formula  space group  functional  remark  surface energy [J/m²]
ordered Zr₀.₁₂₅Ti₀.₈₇₅N(100) surface  Fm-3m  r2SCAN  -  1.46
Al1 Ba1 K1 Mo1 O6(110) surface  F-43m  r2SCAN  may be polar  2.61